Simulation summary

formula; space group; functional; result
Bi3 Ge3 O11; Pn-3; DFT (r2SCAN); calculated band-gap energy 0.00 eV
Ba3Rh4Zn4; I-43m; DFT (r2SCAN); formation energy per atom -0.42 eV atom⁻¹